Q: What does DD-PBE0 on HSE06 geometries give for a complex of a vacant O site and an Al-for-Ti substitution (Va_O–Al_Ti) in anatase titanium dioxide [I4_1/amd, tetragonal] (charge +2, spin 1/2, about C1 symmetry, nucleus: O with 3 Ti at 1.93 to 2.00 Å, 2.71 Å from the atom with the most spin) (remark: the defect's images may have set the spin's place)?
A: The isotropic ¹⁷O hyperfine coupling a is -7.89 MHz, the axial ¹⁷O hyperfine coupling b (A∥ = a + 2b) is -7.31 MHz, the quadrupole coupling eQVzz/h of ¹⁷O is -1.09 MHz and the net spin on the atom (in its Voronoi cell) is 0.042 electrons.

Task: estimate the ωB97M-V//r2SCAN+rVV10 result for the reaction OctPO3H2 → C8H18O3P* + H* (by O-H scission; OctPO3H2 = octylphosphonic acid) on OH-terminated amorphous Al2O3 (7.2 OH nm⁻²) (lateral cell area: 2.22 nm²) (remark: not checked against measurements; one patch of a glass that a learned potential made; other bonds change too; the slab has a lower form).
Answer: reaction energy (from the separated reactants to the adsorbed products, with the surface annealed) -2.84 eV

Task: estimate the HSE06 (partly with r2SCAN force constants) + T-matrix and Boltzmann transport result for a Nb-for-Ge substitution (Nb_Ge) in zinc-blende Ge0.5Si0.5 (off-center niobium in the +1 charge state, ordered host model, no scattering by free electrons or holes) (remark: the same calculation in r2SCAN missed its lab check on dopants that give free carriers; from a small supercell, whose images affect the defect strongly; the real, disordered material conducts heat much less well).
Answer: threshold defect concentration (lowering the lattice thermal conductivity at 300 K by 10%) 3.2e+18 cm⁻³ and threshold defect concentration (lowering the lattice thermal conductivity at 300 K by 50%) 4.3e+19 cm⁻³

Task: estimate the scalar-relativistic PBE0 result for the Hg + Bi system (two neutral atoms in free space) (lowest state found, E(AB) − E(A) − E(B)) (remark: not checked against measurements; lacks spin-orbit coupling, which matters here).
Answer: interaction energy (1.2 Å apart) 179.5 eV, interaction energy (1.3 Å apart) 117.8 eV, interaction energy (1.4 Å apart) 76.99 eV, interaction energy (1.5 Å apart) 50.51 eV, interaction energy (1.6 Å apart) 33.21 eV and interaction energy (1.8 Å apart) 14.35 eV

Task: estimate the HSE06-D3(BJ)//r2SCAN+rVV10 result for the reaction RuO4 → RuO4* (in which the surface's Si-N bond parts) at a full inhibitor layer of HCOOH (bound by HCOOH + NH2* → CHO2* + NH3; 4.3 per nm²) on amorphous Si3N4 film surface with NH2 and NH site densities of 4.3 and 4.3 nm⁻², respectively (lateral cell area: 1.16 nm²) (remark: not checked against measurements; from a constrained structure, not a true saddle; its edge-sharing tetrahedra may be unusually reactive; one patch of a glass that a learned potential made; other bonds change too; the slab has a lower form).
Answer: transition-state energy (relative to the separated reactants) 1.77 eV, activation barrier (from the adsorbed state) 2.28 eV and shift of the transition-state energy by the inhibitor (inhibited less uninhibited surface, each at its best site) 1.21 eV

Task: estimate the DFT-LDA result for wurtzite GaN with 50% Sc on the cation sublattice (relaxed lattice parameters and positions (zero stress), one Ga24Sc24N48 SQS, no configurational averaging) (remark: the same calculation in r2SCAN+rVV10 missed its lab check).
Answer: optical permittivity perpendicular to c 6.37 and optical permittivity along c 6.68

Task: estimate the r2SCAN+rVV10 with PBEsol's Born charges and ε∞ result for rutile-phase TiO2 containing 2 Al in place of Ti and 1 vacant O site per 8 formula units (MoO2-clamped (101) epitaxial film, most stable arrangement identified, space group P1, ideal rutile axis convention, fixed-strain monodomain values at 0 K) (remark: this method missed its lab check; the cell is polar, so this may be a frozen ferroelectric's response; undoped rutile TiO2 comes out much too soft).
Answer: permittivity between fields of ±1 MV/cm (normal to the film) 65.2, polarization induced by 1 MV/cm (normal to the film, in the stiffer sense) 5.55 μC/cm² and energy density stored at 1 MV/cm (normal to the film, in the stiffer sense) 2.70 J/cm³

Task: estimate the r2SCAN+rVV10 result for a shorted BaTiO3-based FeCAP (P4mm phase, (001) orientation) with Cr(001) electrodes (17 cation planes thick, ending in TiO2, bcc Cr strained to fit the film, abrupt single-domain model, at the interface that the polarization points away from) (remark: not checked against measurements).
Answer: areal density of contacts from the film's O to the electrode's Cr 12.7 per nm², shortest length of contacts from the film's O to the electrode's Cr 1.87 Å, mean length of contacts from the film's O to the electrode's Cr 1.87 Å, areal density of contacts from the film's Ti to the electrode's Cr 31.8 per nm², shortest length of contacts from the film's Ti to the electrode's Cr 2.78 Å and mean length of contacts from the film's Ti to the electrode's Cr 2.88 Å

Task: estimate the LAK with a full core hole on r2SCAN geometries result for an O atom (neighbours In at 2.06 Å (which has 5 O), In at 2.06 Å (6 O), In at 2.14 Å (5 O), In at 2.64 Å (6 O)) in low-density a-InGaZnO4 (ρ = 5.24 g/cm³) (defect-free, melt-quenched sample 3, broadened by 1 eV, energy scale aligned to the experimental peak of ZnO) (remark: not checked against measurements; a learned potential made the glass).
Answer: peak cross-section of the O K-edge absorption (1st of 3 peaks) 1.05 Mb, peak cross-section of the O K-edge absorption (2nd of 3 peaks) 0.69 Mb and peak cross-section of the O K-edge absorption (3rd of 3 peaks) 0.39 Mb

Q: What does DFT (PBEsol) give for an isolated Mo adatom on strained Cu(100) (in-plane εxx = εyy = −3%) (remark: not checked against measurements)?
A: The hopping diffusion barrier in the easiest direction is 0.504 eV.

Task: estimate the r2SCAN on rescaled PBEsol geometries result for a free-standing 0.49 nm thick (110) film of Co [Fm-3m] (4 atomic layers).
Answer: largest atomic magnetic moment 1.98 μB, lowest atomic magnetic moment (negative if opposed to the largest) 1.86 μB and net sum of the atomic magnetic moments (per 4-atom cell) 7.68 μB

Task: estimate the harmonic transition-state theory on RPBE//rev-vdW-DF2 result for the Ni(111) surface reaction C2(ad) → 2 C(ad).
Answer: log10 of the forward rate constant in s⁻¹ (200 °C) -3.3, log10 of the forward rate constant in s⁻¹ (300 °C) -0.4, log10 of the forward rate constant in s⁻¹ (400 °C) 1.6 and log10 of the backward rate constant in s⁻¹ (300 °C, per site at unit coverages) 4.3

Q: What does RPBE-D3//r2SCAN+rVV10 give for SiH2(NHtBu)2 adsorbed on Ge(100)-(2×1), with one Cl on each dimer atom (coverage 0.39 per nm², intact) (remark: not checked against measurements)?
A: The adsorption energy (negative if bound) is -0.47 eV.

Task: estimate the CCSD(T)//ωB97X-D3(BJ) result for gaseous BCl2(SMe) (name: dichloro(methanethiolato)borane) (remark: not checked against measurements).
Answer: vertical ionization energy 9.99 eV, adiabatic ionization energy 9.64 eV, adiabatic electron affinity 0.15 eV and anion vertical detachment energy 1.60 eV

Task: estimate the r2SCAN+rVV10 result for polar orthorhombic (Pca21) ZrO2 with Ba on 3.12% of the cation sites and compensating vacancies on 1.56% of the O sites (on a (111) polar-phase template at -3% epitaxial strain, in its own energetically favored orientation, one Zr31BaO63 quasirandom configuration).
Answer: volume per cation site 32.98 Å³ and mean in-plane stress (positive if tensile) -12.5 GPa

Task: estimate the r2SCAN meta-GGA result for an O vacancy with added 2 H near the interface of amorphous Al2O3 on amorphous InGaZnO4 (1.4 Å into the amorphous Al2O3 from interface 2) (remark: one site in one model; not checked against measurements).
Answer: binding energy (positive if bound) relative to 2 free H atoms (charge 0 before and after) 5.10 eV

Q: What does r2SCAN on r2SCAN+rVV10 geometries give for the adsorbed product of the step O-InMe2* + O3 → O-InMe(CH2-OOOH)* (earlier: InMe3 binds at O-H and loses Me as CH4) on (101) surface of α-cristobalite SiO2 with a single-silanol density of 4.9 nm⁻² (surface coverage 0.61 nm⁻²) (remark: the product may have lower forms)?
A: The shift of the vacuum level by the adsorbate (relative to the adsorbate-free surface) is -0.16 eV.

Task: estimate the ωB97M-V//ωB97X-D3(BJ) result for the gas-phase dissociative ionization e⁻ + SiH3(iBu) → SiH2(iBu)⁺ + H + 2 e⁻ (remark: not checked against measurements).
Answer: thermochemical threshold energy at 0 K 10.58 eV

Task: estimate the PBE0-D3(BJ)/SMD//B3LYP-D4 result for bond-breaking attack by aqueous H2O2, whose O–O bond stays intact, on the Al–O bond of the Al-silicate model cluster Al(OH)2(H2O)–OSi(OH)3 (3 extra explicit H2O, [etchant] = 1 M, incoming ligand coordinates to the metal first) (remark: this method missed its lab check; includes the metal's uptake of water; the metal may hold too few waters; forms with a further bridge, which can be much lower, were left out).
Answer: Gibbs energy of the third intermediate relative to the separated reactants (with the bond whole and a new group other than water on the metal, 25 °C) 28.5 kJ/mol, Gibbs energy of the fourth transition state relative to the separated reactants (Al-O breaks, 25 °C) 47.0 kJ/mol and Gibbs energy of the product complex relative to the separated reactants (25 °C) 13.0 kJ/mol

Task: estimate the r2SCAN+rVV10 result for the P21/c monoclinic phase of HfO2 with Al dopants at 6.25% of cation sites and charge-neutralizing O vacancies at 1.56% of sites (on a (111) polar-phase template at +2% epitaxial strain, in its own energetically favored orientation, one Hf30Al2O63 quasirandom configuration).
Answer: effective coordination number of Al 5.4, mean bond length of Al 1.946 Å, effective coordination number of Hf 6.6, mean bond length of Hf 2.117 Å, effective coordination number of O 3.3 and mean bond length of O 2.104 Å

Q: What does HSE06 hybrid DFT give for W on C's site in 3C-SiC [F-43m]?
A: The distance from the W atom to its nearest neighbour, Si (charge +2) is 2.27 Å, the displacement of the W atom from the lattice site (charge +2) is 0.95 Å, the distance from the W atom to its nearest neighbour, Si (charge +1) is 2.25 Å, the displacement of the W atom from the lattice site (charge +1) is 1.00 Å, the distance from the W atom to its nearest neighbour, Si (charge 0) is 2.23 Å and the displacement of the W atom from the lattice site (charge 0) is 1.06 Å.

Q: What does optB88-vdW//r2SCAN+rVV10 give for (cyclopentadienyl)tris(dimethylamido)hafnium adsorbed on a full inhibitor layer of 1,3-dimethylimidazol-2-ylidene (bound by IMe → C5H7N2* + ½ H2; 3.4 per nm²) on bare W(110) surface (lateral cell area: 1.48 nm²) (remark: not checked against measurements)?
A: The molecular adsorption energy (negative if bound) is -1.01 eV.

Task: estimate the LAK + Boltzmann transport result for Al-terminated L12 Al3Sc(100) with a flat, clean surface (primitive surface cell) (remark: the same calculation in r2SCAN missed its lab check on pure metals).
Answer: diffuseness 1 - p of electron scattering (share of drift momentum lost, 0 if specular) 0.013, added resistivity times thickness per surface of a thick film 0.35 μΩ cm nm, diffuseness 1 - p of electron scattering (share of drift momentum lost, 0 if specular) (before relaxation) 0.019 and added resistivity times thickness per surface of a thick film (if it were fully diffuse) 26.88 μΩ cm nm

Q: What does r2SCAN meta-GGA give for a Ga atom (bonded to 4 O; 2.43 Å from the defect) at an O vacancy holding two H (charge +2; as one H on metal and a hydroxyl; the missing O was bonded to 1 In and 3 Ga; nearest metals Ga at 1.9 Å, Ga at 2.2 Å, Ga at 2.3 Å, In at 2.5 Å and Ga at 3.6 Å) in amorphous indium gallium oxide with an atomic In:Ga ratio of 1:5 (remark: not checked against measurements; a learned potential made the glass; without the cell's charged background, about 0.2 eV higher per unit of positive charge; with the core hole its sign may differ)?
A: The initial-state Ga 1s binding-energy shift (relative to its element's mean in the defect-free film) is 0.22 eV and the initial-state Ga 1s binding-energy shift (relative to the same atom without the defect) is 0.17 eV.

Task: estimate the PBEsol + Boltzmann transport with a constant mean free path result for La2Ni2I [P-6m2] (r2SCAN structure) (remark: the same calculation in r2SCAN missed its lab check; without dispersion, so weakly bound layers or chains may lie too far apart; the mean Hall coefficient's sign depends on the scattering that is assumed; so anisotropic that a polycrystal's value can lie far from the mean).
Answer: ordinary weak-field Hall coefficient at 295 K (negative if electron-like) (field along a) -2.83 ×10⁻¹⁰ m³/C, ordinary weak-field Hall coefficient at 295 K (negative if electron-like) (field along c) 7.70 ×10⁻¹⁰ m³/C and ordinary weak-field Hall coefficient at 295 K (negative if electron-like) (averaged over directions) 0.684 ×10⁻¹⁰ m³/C

Task: estimate the r2SCAN-D4//ωB97X-D3(BJ) result for gaseous GaCl(OEt) (name: chloro(ethoxo)gallium) (remark: not checked against measurements).
Answer: vertical ionization energy 8.63 eV, adiabatic ionization energy 7.63 eV, vertical electron affinity 1.84 eV, adiabatic electron affinity 2.56 eV and anion vertical detachment energy 3.14 eV

Task: estimate the r2SCAN meta-GGA result for an isolated 0.84 nm thick (0001) slab of vanadium disilicide [P6_222, hexagonal] (thickness of 4 atomic planes) (remark: not checked against measurements; magnetic here, unlike the bulk, perhaps spuriously).
Answer: excess energy over the bulk crystal (0 K) 0.385 eV/atom and excess energy per nominal surface area (0 K) 2.08 J/m²

Q: What does HSE06+D3(BJ) give for a Mo vacancy near the interface of h-BN on monolayer MoS2 (3.1 Å deep in single-layer MoS2 (interface 2), S-coordinated site, CN = 6) (remark: one site in one model; one charge is only metastable; the carrier is trapped on other atoms nearby; not converged with the cell's size; a broken-symmetry spin state; this method missed its lab check)?
A: The transition level above valence band of monolayer MoS2 (+2/+1) is -0.32 eV, the transition level below conduction band of monolayer MoS2 (+2/+1) is 2.44 eV, the transition level above valence band of h-BN (+2/+1) is 0.09 eV and the transition level below conduction band of h-BN (+2/+1) is 5.44 eV.

Task: estimate the HSE06 (partly with r2SCAN force constants) + T-matrix and Boltzmann transport result for substitutional Br on the As site in ZB gallium arsenide (charge state +2, free-carrier scattering neglected, defect concentration 1 × 10²⁰ cm⁻³) (remark: the same calculation in r2SCAN missed its lab check on dopants that give free carriers; the defect's scattering is probably a little low).
Answer: lattice thermal conductivity at 300 K (free paths limited by boundaries to 20 nm) 5.70 W/(m K), lattice thermal conductivity at 300 K (free paths limited by boundaries to 100 nm) 10.5 W/(m K) and lattice thermal conductivity at 300 K (free paths limited by boundaries to 1000 nm) 17.5 W/(m K)

Task: estimate the HSE06-D3(BJ)//r2SCAN+rVV10 result for the reaction Zr* + CH3CN(g) → Zr(CH3CN)* at a top Zr atom (originally bonded to 6 F) on (100) surface of β-ZrF4 (lateral cell area of 1.54 nm²) (remark: not checked against measurements).
Answer: reaction energy of the ligand's uptake -1.49 eV

Q: What does a collision-limit estimate on CCSD(T)//PBE0-D3(BJ) give for the gas-phase reaction MoCl4(NMe2) → MoCl3(NMe2) + Cl (remark: not checked against measurements)?
A: The log10 of an upper bound on the high-pressure rate constant in s⁻¹ (200 °C) is -8.1, the log10 of an upper bound on the high-pressure rate constant in s⁻¹ (300 °C) is -3.8 and the log10 of an upper bound on the high-pressure rate constant in s⁻¹ (400 °C) is -0.8.

Q: What does r2SCAN ΔSCF on r2SCAN+rVV10 geometries give for an F atom (bonded to Ir of the surface; one of 3 alike) of reacted SF6 (split into F3S (on Ir) and 3 × F (on Ir)) on bare Ir(111) (coverage 0.98 per nm²) (remark: its lab check passed, but had no case like this; other products may be lower)?
A: The core-level F 1s binding energy (from the Fermi level, calibrated to one measured line) is 681.96 eV.